Simulation summary

Q: What does evGW@r2SCAN give for ilmenite-type zinc metagermanate (#148)?
A: The calculated direct band gap is 5.698 eV.

Task: estimate the WC result for K₂PbSe₂O₈ (#166).
Answer: calculated energy band gap 3.6 eV

Task: estimate the HSEsol result for Al₃NAs₂ (#119) (at p = 16 GPa).
Answer: calculated energy band gap 1.5 eV

Q: What does HSEsol+SOC give for YHfZr₂N (#123)?
A: The calculated energy band gap is 0.0 eV.